Calculated properties

GGA-PBE predicts that Hf substituting for Ta (site 3 of 3) in Ti3Ta3C4Si2 in P3m1 (1 in 12) has a near-Fermi-level density of states (DOS, window half-width ≈ 0.4 eV) of 0.362 states/eV per atom.
AM05 predicts that zirconium tantalum carbide (ZrTa3C4) in Pm-3m (remark: doubtful) has a near-Fermi-level density of states (DOS, window half-width ≈ 0.4 eV) of 0.317 states/eV per atom.
GGA-PBEsol gives a tin atom occupying an arsenic lattice site (Sn_As) (next to 3 Ga and 1 In) in GaIn2SbAs2 in P3m1 (1 out of 8) a near-Fermi-level density of states (DOS, window half-width ≈ 0.4 eV) of 0.149 states/eV per atom.
r²SCAN predicts that a selenium atom occupying an oxygen lattice site (Se_O) (next to 2 Nb and 1 W) in niobium tungsten vanadium oxide (Nb2WVO8) in P2/m (1 out of 16) has a near-Fermi-level density of states (DOS, window half-width ≈ 0.4 eV) of 0.361 states/eV per atom, a degree of spin polarisation around EF of 29.62 %, a cell spin magnetic moment of 5.103 Bohr magnetons and a highest spin magnetic moment among all atomic sites of 1.308 Bohr magnetons.
GGA-PBE gives a titanium atom occupying a tantalum lattice site (Ti_Ta) in ordered Ta0.5Nb0.5P in P-6m2 (1 out of 9) a near-Fermi-level density of states (DOS, window half-width ≈ 0.4 eV) of 0.301 states/eV per atom.
DFT-LDA gives alpha′-InAg3 a near-Fermi-level density of states (DOS, window half-width ≈ 0.4 eV) of 0.313 states/eV per atom.
r²SCAN gives neutral antisite zinc on the arsenic sublattice (Zn_As) in beta-Zn2BaAs2 (25-atom host supercell) a near-Fermi-level density of states (DOS, window half-width ≈ 0.4 eV) of 0.208 states/eV per atom.
GGA-PBEsol predicts that titanium telluride (Ti5Te4) in I4/m has a near-Fermi-level density of states (DOS, window half-width ≈ 0.4 eV) of 0.805 states/eV per atom.
revPBE gives HfTaNbC3 in I4mm a near-Fermi-level density of states (DOS, window half-width ≈ 0.4 eV) of 0.319 states/eV per atom.
GFN1-xTB (tight binding) predicts that a neutral missing silicon atom (v_Si) (next to 4 C) in GeSi3C3Sn in P3m1 (32-atom host supercell) has a near-Fermi-level density of states (DOS, window half-width ≈ 0.4 eV) of 0.204 states/eV per atom.
r²SCAN gives MoWGeSi3 in Amm2 a near-Fermi-level density of states (DOS, window half-width ≈ 0.4 eV) of 0.117 states/eV per atom.
GGA-PBE predicts that neutral antisite lithium on the titanium sublattice (Li_Ti) in lithium titanium oxide (LiTiO2) in I4_1/amd (32-atom host supercell) has a near-Fermi-level density of states (DOS, window half-width ≈ 0.4 eV) of 0.280 states/eV per atom.
r²SCAN predicts that a platinum atom occupying a copper lattice site (Pt_Cu) (next to 4 Al and 4 Cu) in D03 AlCu3 (1 out of 24) (remark: doubtful: the k-mesh, or the interpolation on it, may be too coarse) has a near-Fermi-level density of states (DOS, window half-width ≈ 0.4 eV) of 0.260 states/eV per atom.
LAK gives Nb6CN2 in P-31m a near-Fermi-level density of states (DOS, window half-width ≈ 0.4 eV) of 0.337 states/eV per atom.
r²SCAN predicts that dichromium triselenide (Cr2Se3) in R-3 (remark: doubtful: the average over energy may be far from the value at the Fermi level itself, and can even change the other way) has a near-Fermi-level density of states (DOS, window half-width ≈ 0.4 eV) of 0.107 states/eV per atom.
GGA-PBEsol gives a two-dimensional crystal of niobium tin sulfide (NbSnS4) a near-Fermi-level density of states (DOS, window half-width ≈ 0.4 eV) of 0.352 states/eV per atom.
DFT-LDA gives a neutral Se-on-Sn antisite in Cd2SnSe3 in P-3m1 (24-atom cell) a near-Fermi-level density of states (DOS, window half-width ≈ 0.4 eV) of 0.138 states/eV per atom.
GGA-PBE gives Sn2Si3 in Cm a near-Fermi-level density of states (DOS, window half-width ≈ 0.4 eV) of 0.135 states/eV per atom.
GGA-PBE gives a neutral missing iron atom (v_Fe) in intermetallic FePt2Hg in P4/mmm (32-atom host supercell) a near-Fermi-level density of states (DOS, window half-width ≈ 0.4 eV) of 0.639 states/eV per atom, a degree of spin polarisation around EF of -43.07 %, a cell spin magnetic moment of 25.68 Bohr magnetons and a highest spin magnetic moment among all atomic sites of 3.131 Bohr magnetons.
MS2 gives Ba2SrCaNb4O12 in I4/mmm a near-Fermi-level density of states (DOS, window half-width ≈ 0.4 eV) of 0.246 states/eV per atom.
GGA-PBEsol gives intermetallic Al6CoNi2 in P-31m a near-Fermi-level density of states (DOS, window half-width ≈ 0.4 eV) of 0.581 states/eV per atom and an Al2Ni–Al2Co mixing energy (P-3m1 endmembers as reference) of 8.275 meV atom⁻¹.
r²SCAN gives Sn substituting for Al in CoAgAl2 in P4/mmm (1 in 16) a near-Fermi-level density of states (DOS, window half-width ≈ 0.4 eV) of 0.233 states/eV per atom, a degree of spin polarisation around EF of 11.68 %, a cell spin magnetic moment of 5.353 Bohr magnetons and a highest spin magnetic moment among all atomic sites of 0.822 Bohr magnetons.
DFT-LDA predicts that a sodium atom occupying a silver lattice site (Na_Ag) in silver subfluoride (Ag2F) (dopant: Na, 5.56%) (remark: doubtful: the k-mesh, or the interpolation on it, may be too coarse) has a near-Fermi-level density of states (DOS, window half-width ≈ 0.4 eV) of 0.116 states/eV per atom.
PBE+D3(BJ) gives intermetallic Sr7Mg in P-6m2 (remark: doubtful) a near-Fermi-level density of states (DOS, window half-width ≈ 0.4 eV) of 1.268 states/eV per atom.